an O vacancy near the interface of amorphous Al2O3 on amorphous SiO2, 5.9 Å into the amorphous SiO2 from interface 2, at a site bonded to 2 Si
functional: HSE06 hybrid DFT
remark: one site in one model; a metastable level; not converged with the cell's size; this method missed its lab check; includes rebonding
vertical transition level relative to the a-Al$_{2}$O$_{3}$ valence band maximum, q = +1 → 0: 5.80 eV
relaxation energy after the vertical transition from charge +1 to 0: 5.03 eV
total mass-weighted displacement, +1/0: 14.9 amu^½ Å